TiGeO$_{4}$ (No. 65); r2SCAN+rVV10; theoretical density: 5.20 g/cc; energy relative to competing phases: 13 meV/atom; E$_{coh}$: 6.02 eV/atom
InNiO$_{3}$ (No. 62); r²SCAN; theoretical density: 7.32 g/cc; energy relative to competing phases: 48 meV/atom; E$_{coh}$: 4.53 eV/atom; Fermi-level density of states: 0.13 per eV per atom
AlEu$_{2}$Li (No. 123); r2SCAN+rVV10; theoretical density: 4.82 g/cc; energy relative to competing phases: 37 meV/atom; E$_{coh}$: 2.69 eV/atom; Fermi-level density of states: 0.70 per eV per atom
Ir$_{6}$La$_{4}$O$_{19}$ (No. 197); r²SCAN; theoretical density: 8.98 g/cc; energy relative to competing phases: 19 meV/atom; E$_{coh}$: 5.78 eV/atom
PdCu$_{8}$Sr$_{15}$O$_{24}$ (No. 5); HSE06; theoretical density: 5.59 g/cc; energy relative to competing phases: 53 meV/atom
ThAsS (No. 129); r²SCAN; theoretical density: 8.31 g/cc; energy relative to competing phases: 29 meV/atom; E$_{coh}$: 5.68 eV/atom; Fermi-level density of states: 0.34 per eV per atom
Sn$_{8}$Al$_{15}$FeO$_{32}$ (No. 1); r²SCAN; theoretical density: 4.03 g/cc; energy relative to competing phases: 89 meV/atom; E$_{coh}$: 5.74 eV/atom
ErY₇Ta₂₄N₄₈ (Cm, No. 8); r2SCANh; theoretical density: 10.68 g/cc; energy relative to competing phases: 58 meV/atom
Mn$_{3}$Ca$_{2}$O$_{8}$ (No. 12); r2SCAN+U; theoretical density: 4.13 g/cc; energy relative to competing phases: -53 meV/atom
Zn$_{12}$NiSc$_{24}$N$_{12}$ (No. 38), nonmagnetic calculation; r²SCAN; theoretical density: 4.75 g/cc; E$_{coh}$: 4.80 eV/atom; Fermi-level density of states: 0.443 per eV per atom
NbHfB$_{4}$ (No. 71); r²SCAN; theoretical density: 9.13 g/cc; energy relative to competing phases: -3 meV/atom; E$_{coh}$: 7.18 eV/atom; Fermi-level density of states: 0.23 per eV per atom
KNa3Li12Si4O16 (I4/m); r²SCAN; theoretical density: 2.55 g/cc; energy relative to competing phases: -5 meV/atom; E$_{coh}$: 4.93 eV/atom
PdK$_{6}$Ge$_{2}$ (No. 166); r²SCAN; theoretical density: 2.52 g/cc; energy relative to competing phases: 122 meV/atom; E$_{coh}$: 1.96 eV/atom; Fermi-level density of states: 0.31 per eV per atom
cadmium telluride (No. 181); r2SCAN+rVV10; theoretical density: 6.47 g/cc; energy relative to competing phases: 72 meV/atom; E$_{coh}$: 2.36 eV/atom; vs measured: CdTe (F-43m): density = 5.85 g/cm³ (polycrystal, hot-pressed); CdTe (zincblende, F-43m): cohesive energy = 2.08 eV per atom
YAl3C3 (P63/mmc); r2SCAN+rVV10; theoretical density: 3.92 g/cc; energy relative to competing phases: -81 meV/atom; E$_{coh}$: 5.98 eV/atom
Nb$_{16}$ScBi$_{15}$O$_{64}$ (No. 1); r²SCAN; theoretical density: 7.25 g/cc; energy relative to competing phases: 16 meV/atom; E$_{coh}$: 5.72 eV/atom